Calculated properties

Y3Sb2Se (Immm)
functional: r²SCAN+rVV10
D(E_F): 0.28 per eV per atom